DFT results

When Sn5Au4Mg (space group Pmc21, No. 26) is calculated with r²SCAN, the total magnetic moment per atom is 0.00 μB per atom.

We ran r²SCAN on stillwellite-type barium borophosphate and found that its total magnetic moment per atom is 0.00 μB per atom.